| formula | system | functional | remark | log10 of the rate constant of the reaction from the adsorbed state in s⁻¹ (250 °C) |
|---|---|---|---|---|
| methylated amorphous SiO₂ as a model for SiOCH, with 2.8 Si–CH₃ nm⁻² and 1.4 OH nm⁻² | reaction PhSH → SPh* + H* (by S-H scission, opening one of the surface's Si-O bonds; PhSH = benzenethiol), 1.45 nm² cell, gas at 10 Pa | transition-state theory on HSE06-D3(BJ)//r2SCAN+rVV10 | r2SCAN+rVV10 missed its lab check on sticking probabilities; one patch of a glass that a learned potential made; the saddle may be that of another motion; the slab may have a lower form; with estimated vibrations | -10.0 |